compound  space group  method  result
KSrMoN3  Cc  at 0 K, r2SCAN  largest clamped electro-optic coefficient 5.49 pm/V; maximum n³r (clamped) 51.5 pm/V; maximum clamped EO figure of merit n³r/ε$_r$ (ε$_r$ in the field direction) 5.39 pm/V
ordered In$_{1.5}$Al$_{0.5}$Se$_3$  Cm, #8  at 0 K, r2SCAN+rVV10  largest clamped electro-optic coefficient 8.08 pm/V; maximum n³r (clamped) 145.2 pm/V; clamped (n³r/ε)_max with ε along the field 13.73 pm/V
CsIrPbH$_6$  R3m, #160  at 0 K, r2SCAN  largest clamped electro-optic coefficient 24.15 pm/V; maximum clamped electro-optic figure of merit n³r 247.5 pm/V; maximum clamped EO figure of merit n³r/ε$_r$ (ε$_r$ in the field direction) 15.37 pm/V
weberite Naples yellow  Ima2, #46  at 0 K, r2SCAN  largest clamped electro-optic coefficient 2.15 pm/V; maximum clamped electro-optic figure of merit n³r 24.3 pm/V; maximum clamped EO figure of merit n³r/ε$_r$ (ε$_r$ in the field direction) 1.08 pm/V
KVMo$_2$O$_9$  Cm, #8  at 0 K, r2SCAN  largest clamped electro-optic coefficient 50.34 pm/V; maximum clamped electro-optic figure of merit n³r 593.0 pm/V; maximum clamped EO figure of merit n³r/ε$_r$ (ε$_r$ in the field direction) 16.00 pm/V
CaPbTi$_2$O$_6$  Pmc2$_1$, #26  at 0 K, r2SCAN+rVV10  largest clamped electro-optic coefficient 46.13 pm/V; maximum clamped electro-optic figure of merit n³r 684.8 pm/V; maximum clamped EO figure of merit n³r/ε$_r$ (ε$_r$ in the field direction) 7.43 pm/V
Cs$_3$AgAuI$_5$  Pnma, #62  at 0 K, the Pockels tensor  largest clamped electro-optic coefficient 0.00 pm/V; maximum clamped EO figure of merit n³r/ε$_r$ (ε$_r$ in the field direction) 0.00 pm/V; maximum clamped electro-optic figure of merit n³r 0.0 pm/V
KI3Br3  P1  at 0 K, r2SCAN+rVV10  largest clamped electro-optic coefficient 8.62 pm/V; maximum clamped electro-optic figure of merit n³r 67.7 pm/V; maximum clamped EO figure of merit n³r/ε$_r$ (ε$_r$ in the field direction) 13.68 pm/V
AgTcO$_4$ (silver pertechnetate)  Pmn2$_1$, #31  at 0 K, PBEsol  largest clamped electro-optic coefficient 8.87 pm/V; maximum n³r (clamped) 94.4 pm/V; maximum clamped EO figure of merit n³r/ε$_r$ (ε$_r$ in the field direction) 13.17 pm/V
Cd(NO$_3$)Cl  Pc, #7  at 0 K, r2SCAN+rVV10  largest clamped electro-optic coefficient 4.65 pm/V; maximum n³r (clamped) 23.5 pm/V; clamped (n³r/ε)_max with ε along the field 2.88 pm/V
NaCaIrH$_6$  F$\bar{4}$3m, #216  at 0 K, r2SCAN  largest clamped electro-optic coefficient 3.80 pm/V; maximum n³r (clamped) 26.6 pm/V; clamped (n³r/ε)_max with ε along the field 3.26 pm/V
CaNbO$_2$F$_3$  Cc, #9  at 0 K, r2SCAN  largest clamped electro-optic coefficient 28.37 pm/V; maximum n³r (clamped) 183.5 pm/V; clamped (n³r/ε)_max with ε along the field 4.16 pm/V
CsAu(OH)2  C2  at 0 K, r2SCAN  largest clamped electro-optic coefficient 1.74 pm/V; maximum n³r (clamped) 7.9 pm/V; clamped (n³r/ε)_max with ε along the field 1.33 pm/V
AgInSiTe$_4$  I$\bar{4}$, #82  at 0 K, r2SCAN  largest clamped electro-optic coefficient 7.68 pm/V; maximum n³r (clamped) 217.7 pm/V; maximum clamped EO figure of merit n³r/ε$_r$ (ε$_r$ in the field direction) 18.83 pm/V
Te$_2$SeO$_7$  Pmn2$_1$, #31  at 0 K, r2SCAN+rVV10  largest clamped electro-optic coefficient 6.58 pm/V; maximum n³r (clamped) 52.9 pm/V; clamped (n³r/ε)_max with ε along the field 3.49 pm/V
KCaRhH$_6$  F$\bar{4}$3m, #216  at 0 K, LDA  largest clamped electro-optic coefficient 6.86 pm/V; maximum n³r (clamped) 57.7 pm/V; maximum clamped EO figure of merit n³r/ε$_r$ (ε$_r$ in the field direction) 5.71 pm/V
NaOCN (sodium cyanate)  R3m, #160  at 0 K, r2SCAN  largest clamped electro-optic coefficient 0.71 pm/V; maximum clamped electro-optic figure of merit n³r 3.0 pm/V; maximum clamped EO figure of merit n³r/ε$_r$ (ε$_r$ in the field direction) 0.58 pm/V
AgAlGeSe$_4$  I$\bar{4}$, #82  at 0 K, r2SCAN  largest clamped electro-optic coefficient 6.08 pm/V; maximum clamped electro-optic figure of merit n³r 99.9 pm/V; maximum clamped EO figure of merit n³r/ε$_r$ (ε$_r$ in the field direction) 11.22 pm/V
HgAl2Te4  I-4  at 0 K, r2SCAN+rVV10  largest clamped electro-optic coefficient 7.15 pm/V; maximum n³r (clamped) 169.9 pm/V; clamped (n³r/ε)_max with ε along the field 14.16 pm/V
AgWO$_3$(OH)·H$_2$O  P2$_1$, #4  at 0 K, r2SCAN+rVV10  largest clamped electro-optic coefficient 17.62 pm/V; maximum clamped electro-optic figure of merit n³r 157.0 pm/V; maximum clamped EO figure of merit n³r/ε$_r$ (ε$_r$ in the field direction) 11.97 pm/V
tetragonal YOCl  P4/nmm  at 0 K, the Pockels tensor  largest clamped electro-optic coefficient 0.00 pm/V; maximum clamped EO figure of merit n³r/ε$_r$ (ε$_r$ in the field direction) 0.00 pm/V; maximum clamped electro-optic figure of merit n³r 0.0 pm/V
epsilon-vanadium oxyphosphate  Cc, #9  at 0 K, r2SCAN  largest clamped electro-optic coefficient 10.63 pm/V; maximum clamped electro-optic figure of merit n³r 88.8 pm/V; maximum clamped EO figure of merit n³r/ε$_r$ (ε$_r$ in the field direction) 7.67 pm/V
AuAlSiSe4  I-4  at 0 K, r2SCAN  largest clamped electro-optic coefficient 9.09 pm/V; maximum clamped electro-optic figure of merit n³r 167.1 pm/V; maximum clamped EO figure of merit n³r/ε$_r$ (ε$_r$ in the field direction) 12.53 pm/V
w-boron nitride  -  at 0 K, r2SCAN  largest clamped electro-optic coefficient 0.39 pm/V; maximum n³r (clamped) 3.8 pm/V; clamped (n³r/ε)_max with ε along the field 0.53 pm/V